Simulation summary

With r²SCAN, we obtain for a native oxygen interstitial in cassiterite (SnO2) (charge 0, atom: Sn with 7 O at 2.01 to 2.20 Å, 2.2 Å from the defect) a Bader charge of Sn (ground state) of 2.61 e and a change in the Bader charge of Sn (from the perfect crystal) of 0.03 e.